When Be2Mg2STe3 (Pmm2) is calculated with PET-MAD-S 1.6 (machine-learned potential), the wavenumber of the lowest-lying optical phonon at the Brillouin zone centre (negative if imaginary) is 44.69 1/cm. When Cu4InZr (F-43m) is calculated with r2SCAN meta-GGA, the wavenumber of the lowest-lying optical phonon at the Brillouin zone centre (negative if imaginary) is 104.9 1/cm. When CuGeNi (Amm2) is calculated with GGA-PBEsol, the wavenumber of the lowest-lying optical phonon at the Brillouin zone centre (negative if imaginary) is 80.12 1/cm. We ran r2SCAN+D3(BJ) on HfZrS2Se2 (Cm) (+2% uniaxial strain along [010]) and found that its wavenumber of the lowest-lying optical phonon at the Brillouin zone centre (negative if imaginary) is 62.51 1/cm. When O4ScY (Cm) is calculated with GGA-PBEsol, the wavenumber of the lowest-lying optical phonon at the Brillouin zone centre (negative if imaginary) is 163.8 1/cm. When S5SeZn6 (P31m) is calculated with GGA-PBEsol, the wavenumber of the lowest-lying optical phonon at the Brillouin zone centre (negative if imaginary) is 65.37 1/cm, the Tr(κL)/3 at 300 K is 22.84 W/m·K, the κ_lat ⊥ c at 300 K is 22.92 W/m·K, the c-axis component of the lattice thermal conductivity tensor at 300 K is 22.66 W/m·K and the directionally averaged lattice thermal conductivity at 300 K without isotope scattering is 24.48 W/m·K. We ran GGA-PBEsol on GaOSc3 (Pm-3m) (at the lattice parameters of Sc3AlO) and found that its wavenumber of the lowest-lying optical phonon at the Brillouin zone centre (negative if imaginary) is 140.9 1/cm. We ran GGA-PBEsol on FeNiP (P-62m) (+1.8% shear strain between [11-20] and [0001]) and found that its wavenumber of the lowest-lying optical phonon at the Brillouin zone centre (negative if imaginary) is 117.6 1/cm. We ran r2SCAN meta-GGA on Ga3InP2Sb2 (Amm2) (at the lattice parameters of InGa3P2As2) and found that its wavenumber of the lowest-lying optical phonon at the Brillouin zone centre (negative if imaginary) is 32.14 1/cm. We ran PET-OMAD-S (machine-learned potential) on Au3BiInSn (R3) and found that its wavenumber of the lowest-lying optical phonon at the Brillouin zone centre (negative if imaginary) is 31.99 1/cm. We ran r2SCAN meta-GGA on Br6InK2Tl3 (C2) ((001) biaxial strain, ε = +1%) and found that its wavenumber of the lowest-lying optical phonon at the Brillouin zone centre (negative if imaginary) is 16.41 1/cm, its one-third of the trace of the high-frequency dielectric tensor is 3.865 and its static refractive index n(0) averaged over directions is 1.966. When MnSe2Zn (P-4m2) is calculated with rVV10 (remark: not the ground state), the wavenumber of the lowest-lying optical phonon at the Brillouin zone centre (negative if imaginary) is 79.59 1/cm. When silver cyanide (P6mm) is calculated with rVV10 (remark: doubtful: it relaxed to a cell whose proportions differ from the given one's by over 8%), the wavenumber of the lowest-lying optical phonon at the Brillouin zone centre (negative if imaginary) is 156.1 1/cm. We ran GGA-PBEsol on Al2As4Ga3P (R3m) and found that its wavenumber of the lowest-lying optical phonon at the Brillouin zone centre (negative if imaginary) is 45.44 1/cm. When F6LiRu (P312) ((11-20) plane strained biaxially by +3%, remaining dimensions unchanged) is calculated with HSE06 hybrid DFT, the wavenumber of the lowest-lying optical phonon at the Brillouin zone centre (negative if imaginary) is 87.41 1/cm. We ran PET-MAD-S 1.6 (machine-learned potential) on Cu3Mg2Sc2 (R-3m) and found that its wavenumber of the lowest-lying optical phonon at the Brillouin zone centre (negative if imaginary) is 86.64 1/cm. When CdMgPd3Si (R3m) (under uniaxial strain of +1.6% in the [1-100] direction) is calculated with r2SCAN meta-GGA, the wavenumber of the lowest-lying optical phonon at the Brillouin zone centre (negative if imaginary) is -44.66 1/cm. We ran PET-OMat-S (machine-learned potential) on Ge5SSe2Te2 (R3m) (-1% biaxial strain in the (0001) plane) and found that its wavenumber of the lowest-lying optical phonon at the Brillouin zone centre (negative if imaginary) is 34.62 1/cm. When Cu2Zr (P21/m) (at the lattice parameters of ZrGe2) is calculated with MACE-MPA-0 (machine-learned potential), the wavenumber of the lowest-lying optical phonon at the Brillouin zone centre (negative if imaginary) is 13.62 1/cm. When CdPd7 (Fm-3m) is calculated with HSE06 hybrid DFT, the wavenumber of the lowest-lying optical phonon at the Brillouin zone centre (negative if imaginary) is 91.34 1/cm. When tetragonal rutile vanadium dioxide (under uniaxial strain of +2% in the [110] direction) is calculated with r2SCAN meta-GGA (remark: doubtful), the wavenumber of the lowest-lying optical phonon at the Brillouin zone centre (negative if imaginary) is -274.8 1/cm. When GeHf2 (I4/mcm) (under uniaxial strain of +1% in the [110] direction) is calculated with r2SCAN meta-GGA, the wavenumber of the lowest-lying optical phonon at the Brillouin zone centre (negative if imaginary) is 90.81 1/cm. We ran r2SCAN meta-GGA on CInV2 (P63/mmc) and found that its wavenumber of the lowest-lying optical phonon at the Brillouin zone centre (negative if imaginary) is 69.30 1/cm. When scandium dioxide (C2/m) (under uniaxial strain of -1.5% in the [100] direction) is calculated with BLYP, the wavenumber of the lowest-lying optical phonon at the Brillouin zone centre (negative if imaginary) is 180.0 1/cm. We ran DFT-LDA on Pb3Si5 (R3m) and found that its wavenumber of the lowest-lying optical phonon at the Brillouin zone centre (negative if imaginary) is 35.59 1/cm. We ran GGA-PBEsol on HfNi6Ta (P-6m2) and found that its wavenumber of the lowest-lying optical phonon at the Brillouin zone centre (negative if imaginary) is 93.02 1/cm, its phonon-induced electrical resistivity parallel to the basal plane at 300 K is 30.60 uOhm cm, its phonon-limited resistivity along the c axis at 300 K is 16.56 uOhm cm, its λep is 0.187 and its electron mean free path at 300 K is 11.94 nm. When SeTeZr (C2/m) is calculated with r2SCAN+rVV10, the wavenumber of the lowest-lying optical phonon at the Brillouin zone centre (negative if imaginary) is 64.87 1/cm. When Hf3OTa (Pm-3m) (under uniaxial strain of +3% in the [110] direction) is calculated with PET-OMat-S (machine-learned potential), the wavenumber of the lowest-lying optical phonon at the Brillouin zone centre (negative if imaginary) is 95.46 1/cm. We ran GGA-PBEsol on GeMn2Se4 (I-42m) and found that its wavenumber of the lowest-lying optical phonon at the Brillouin zone centre (negative if imaginary) is 47.03 1/cm. We ran r2SCAN+rVV10 on Pb2S2Se4Te (C2) and found that its wavenumber of the lowest-lying optical phonon at the Brillouin zone centre (negative if imaginary) is 34.73 1/cm. When Ba3Hf2O7 (I4/mmm) (+1.5% biaxial strain in the (100) plane) is calculated with GGA-PBEsol, the wavenumber of the lowest-lying optical phonon at the Brillouin zone centre (negative if imaginary) is 58.55 1/cm, the one-third of the trace of the high-frequency dielectric tensor is 4.544 and the static refractive index n(0) averaged over directions is 2.132. When AgGaHg2S4 (I-42m) ((001) biaxial strain, ε = +1%) is calculated with PET-OMat-S (machine-learned potential), the wavenumber of the lowest-lying optical phonon at the Brillouin zone centre (negative if imaginary) is 28.49 1/cm.